First-principles data

Re7B3 (P63mc) | r²SCAN | surface energy of the lowest termination of the easiest face at the B-rich limit 3.38 J/m² | work function of the lowest termination of the easiest face at the B-rich limit 4.64 eV